First-principles data

[r²SCAN+rVV10//rev-vdW-DF2] CH3NH/Ti5Si3(0001) with mixed Si/Ti termination (remark: the same calculation in rev-vdW-DF2 missed its lab check; run without spin, with rev-vdW-DF2's change with spin added; the program warned about an electronic state): formation energy (against CH4(g), NH3(g) and H2(g)) = -0.76 eV